Simulation summary

| compound | symmetry | case | functional | remark | result |
|---|---|---|---|---|---|
| Ga5As4Sb | R3m | -3% biaxial strain in the (10-10) plane | GGA-PBE | - | energy relative to the unstrained cell 18.18 meV/atom; mean in-plane stress, positive in tension -3.955 GPa |
| orthorhombic Ag$_{6}$ZnSn | Pmm2 | +1.2% biaxial strain in the (100) plane | PET-OMAD-S (machine-learned potential) | - | energy relative to the unstrained cell 2.150 meV/atom; mean in-plane stress, positive in tension 1.659 GPa |
| hexagonal In$_{2}$SeS | P$\bar{6}$m2 | -1% uniaxial strain along [11-20] | PET-OMAD-S+D3(BJ) (machine-learned potential) | - | energy relative to the unstrained cell 0.531 meV/atom; uniaxial stress, positive in tension -0.636 GPa |
| willemite-II Si3N4 | I-43d | +3.38% shear strain between [001] and [110] | non-SCC DFTB (tight binding) | - | energy relative to the unstrained cell 6.331 meV/atom; shear stress 6.314 GPa |
| monoclinic SrNb$_{2}$C$_{2}$ | P2/m | -3% biaxial strain in the (001) plane | PET-OMat-S (machine-learned potential) | - | energy relative to the unstrained cell 20.96 meV/atom; mean in-plane stress, positive in tension -6.643 GPa |
| trigonal BaAg$_{2}$S$_{2}$ | P$\bar{3}$m1 | +3% biaxial strain in the (10-10) plane | MACE-MPA-0 (machine-learned potential) | - | energy relative to the unstrained cell 11.99 meV/atom; mean in-plane stress, positive in tension 2.517 GPa |
| trigonal Cu$_{2}$InGaO$_{4}$ | P$\bar{3}$m1 | -2.4% biaxial strain in the (0001) plane | GGA-PBE | - | energy relative to the unstrained cell 9.720 meV/atom; mean in-plane stress, positive in tension -5.281 GPa |
| monoclinic CuZr | Cm | +3% biaxial strain in the (010) plane | PET-OMAD-S (machine-learned potential) | - | energy relative to the unstrained cell 11.76 meV/atom; mean in-plane stress, positive in tension 3.706 GPa |
| orthorhombic Zr$_{3}$Ge$_{3}$N$_{8}$ | Imm2 | +2% uniaxial strain along [001], other dimensions held | GGA-PBE | - | energy relative to the unstrained cell 3.120 meV/atom; uniaxial stress, positive in tension 4.239 GPa |
| trigonal InGaP$_{2}$ | P3m1 | -1.6% uniaxial strain along [0001] | PET-OMat-S+D3(BJ) (machine-learned potential) | - | energy relative to the unstrained cell 2.456 meV/atom; uniaxial stress, positive in tension -2.200 GPa |
| SnZnSSe | - | 2D slab, +1% uniaxial strain in its plane, at right angles to a shortest lattice vector | PET-MAD-S 1.6 (machine-learned potential) | doubtful: it relaxed to a cell whose proportions differ from the given one's by over 8% | energy relative to the unstrained cell 0.111 meV/atom; uniaxial stress, positive in tension 0.064 N/m |
| tetragonal Cu$_{2}$GaInSe$_{4}$ | I$\bar{4}$ | +1.2% biaxial strain in the (001) plane | GGA-PBE | doubtful: it includes the strain energy of another functional's geometry | energy relative to the unstrained cell -3.996 meV/atom |
| 10H-ZnS | P63mc | -1.6% biaxial strain in the (0001) plane | MACE-MPA-0 (machine-learned potential) | - | energy relative to the unstrained cell 4.954 meV/atom; mean in-plane stress, positive in tension -2.522 GPa |
| fluorite-type CoSi2 | Fm-3m | -1.6% biaxial strain in the (001) plane | GFN1-xTB (tight binding) | - | energy relative to the unstrained cell 3.029 meV/atom; mean in-plane stress, positive in tension -2.243 GPa |
| rhombohedral yttrium monoaluminate (YAlO$_{3}$) | R$\bar{3}$c | +2.25% shear strain between [0001] and [1-100] | GGA-PBE | - | energy relative to the unstrained cell 1.793 meV/atom; shear stress 2.439 GPa |
| rhombohedral B$_{13}$C$_{2}$ | R$\bar{3}$m | +1.5% biaxial strain in the (10-10) plane, other dimensions held | MACE-MPA-0 (machine-learned potential) | - | energy relative to the unstrained cell 4.340 meV/atom; mean in-plane stress, positive in tension 6.254 GPa |